DFT results

When Ge₂BiSbSe₅ in Cm (+1% uniaxial strain along [100]) is calculated with LAK, the calculated min. direct gap is 0.452 eV. When ordered Mg₀.₅Hg₀.₅GeAs₂ in I-4 is calculated with r2SCANh, the calculated min. direct gap is 0.799 eV. When SrPbCdO₂Br₂ in Cm is calculated with HSE06, the calculated min. direct gap is 3.903 eV. When ordered AgIn₀.₅Ga₀.₅Se₀.₅Te₁.₅ in P1 (at 6 GPa) is calculated with rev-vdW-DF2, the calculated min. direct gap is 0.458 eV.